compound; symmetry; functional; static dielectric constant
orthorhombic LiMgSCl; Pmc21; r2SCAN; 5.5
hexagonal AlRhO3; P63/mmc; r2SCAN; 9.8
rhombohedral ZnSnSe2; R3m; r2SCAN+rVV10; 16.6
triclinic SrS4O13; P1; r2SCAN; 4.9
HoCu3Cl6; P31m; r2SCAN; 6.6
monoclinic NaLi(NO3)2; Pc; r2SCAN; 8.1
tetragonal Cs2K7O3I3; P4/mmm; r2SCAN+rVV10; 9.7
NaSr2IO6; R-3; r2SCAN+rVV10; 11.6